| formula | functional | remark | result |
|---|---|---|---|
| amorphous Fe$_{0.61}$Co$_{0.19}$Zr$_{0.14}$B$_{0.06}$ | r²SCAN | a learned potential made the glass | density 7.563 g/cm^3; average number of nearest neighbors per atom 12.3; mean bond distance 2.626 angstrom; per-atom formation energy 0.0267 eV atom⁻¹ |
| melt-quenched amorphous In–Ga–Al–O (20.4 at.% In, 12.8 at.% Ga, 6.8 at.% Al and 60 at.% O) | r2SCAN+rVV10 | a learned potential made the glass | density 5.811 g/cm^3; elastic modulus 110 GPa; avg. CN of cations 5.06; mean bond distance 2.023 angstrom; per-atom formation energy -2.09 eV atom⁻¹ |
| melt-quenched amorphous GaTeSe (atomic ratio Ga:Te:Se = 13:65:22) | r2SCAN+rVV10 | a learned potential made the glass | density 5.409 g/cm^3; elastic modulus 21.3 GPa; average number of nearest neighbors per atom 2.58; mean bond distance 2.678 angstrom; per-atom formation energy -0.0904 eV atom⁻¹ |
| melt-quenched amorphous Zr–Ta–Nb–O (15.4 at.% Zr, 8.6 at.% Ta, 6.8 at.% Nb and 69.2 at.% O) | r²SCAN | a learned potential made the glass | total dielectric constant (electronic + ionic) 22.0 |
| melt-quenched amorphous Si–B–O–N (27.9 at.% Si, 7.9 at.% B, 57.1 at.% O and 7.1 at.% N) | r²SCAN | a learned potential made the glass | total dielectric constant (electronic + ionic) 3.93 |
| amorphous Ge31Ga28Te41 | r2SCAN with HSE06's shift | a learned potential made the glass; this method failed a lab check: Tauc gap, between like materials | calculated Tauc band gap 0.732 eV |
| amorphous Hf59Zr23Mg10Ti8 oxide | r²SCAN | a learned potential made the glass | total dielectric constant (electronic + ionic) 19.3 |
| melt-quenched amorphous Ge–Si–B–P–O (10.4 at.% Ge, 9.1 at.% Si, 7.7 at.% B, 6.4 at.% P and 66.4 at.% O) | r2SCAN with HSE06's shift | a learned potential made the glass | calculated Tauc band gap 5.87 eV; n at 633 nm 1.546 |
| a-CoYP (atomic ratio Co:Y:P = 65:11:24) | r²SCAN | a learned potential made the glass | density 7.164 g/cm^3; average number of nearest neighbors per atom 11.5; mean bond distance 2.602 angstrom; per-atom formation energy -0.361 eV atom⁻¹ |
| melt-quenched amorphous GeAsSe (atomic ratio Ge:As:Se = 26:38:36) | r2SCAN with HSE06's shift | a learned potential made the glass; this method failed a lab check: Tauc gap, between like materials | calculated Tauc band gap 1.14 eV |
| melt-quenched amorphous In–Sn–Hf–O (15.8 at.% In, 10.4 at.% Sn, 9.7 at.% Hf and 64 at.% O) | r2SCAN+rVV10 | a learned potential made the glass | density 7.534 g/cm^3; elastic modulus 126 GPa; avg. CN of cations 5.93; mean bond distance 2.116 angstrom; per-atom formation energy -2.33 eV atom⁻¹ |
| melt-quenched amorphous Al–Si–Ba–O–N (31.8 at.% Al, 7.7 at.% Si, 3.4 at.% Ba, 37.6 at.% O and 19.4 at.% N) | r2SCAN with HSE06's shift | a learned potential made the glass | calculated Tauc band gap 4.75 eV; n at 633 nm 1.792 |
| melt-quenched amorphous GeSbSeS (atomic ratio Ge:Sb:Se:S = 27:26:28:19) | r²SCAN | a learned potential made the glass | total dielectric constant (electronic + ionic) 24.6 |
| melt-quenched amorphous GeS (atomic ratio Ge:S = 43:57) | r²SCAN | a learned potential made the glass | total dielectric constant (electronic + ionic) 12.4 |
| a-TiAlNb (atomic ratio Ti:Al:Nb = 55:27:18) | r²SCAN | a learned potential made the glass | density 4.895 g/cm^3; average number of nearest neighbors per atom 12.2; mean bond distance 2.888 angstrom; per-atom formation energy -0.0971 eV atom⁻¹ |
| amorphous Si57Y37Ge6 oxide | r²SCAN | a learned potential made the glass | total dielectric constant (electronic + ionic) 9.77 |
| melt-quenched amorphous Si:H (91 at.% Si and 9 at.% H, ρ = 2.226 g/cm³) | r²SCAN | a learned potential made the glass | total dielectric constant (electronic + ionic) 14.7 |
| melt-quenched amorphous GeTeSe (atomic ratio Ge:Te:Se = 28:23:49) | r2SCAN with HSE06's shift | a learned potential made the glass | n at 1550 nm 2.868 |
| amorphous Sn80In15Ga5 oxide | r2SCAN with HSE06's shift | a learned potential made the glass | n at 633 nm 2.094 |
| amorphous Al77Hf23 oxynitride with 48% N | r2SCAN with HSE06's shift | a learned potential made the glass | calculated Tauc band gap 3.93 eV; n at 633 nm 2.055 |
| melt-quenched amorphous Ga–Zn–O (38.4 at.% Ga, 2 at.% Zn and 59.6 at.% O) | r2SCAN+rVV10 | a learned potential made the glass | density 5.317 g/cm^3; elastic modulus 116 GPa; avg. CN of cations 4.62; mean bond distance 1.901 angstrom; per-atom formation energy -1.99 eV atom⁻¹ |
| melt-quenched amorphous AsS | r²SCAN | a learned potential made the glass | total dielectric constant (electronic + ionic) 8.52 |
| melt-quenched amorphous Al–P–B–Si–O (10.9 at.% Al, 9.5 at.% P, 9.1 at.% B, 5.6 at.% Si and 64.9 at.% O) | r2SCAN with HSE06's shift | a learned potential made the glass | calculated Tauc band gap 7.30 eV; n at 633 nm 1.492 |
| amorphous In71Si24Sn5 oxide | r2SCAN+rVV10 | a learned potential made the glass | density 5.796 g/cm^3; elastic modulus 93.2 GPa; avg. CN of cations 5.22; mean bond distance 2.052 angstrom; per-atom formation energy -2.08 eV atom⁻¹ |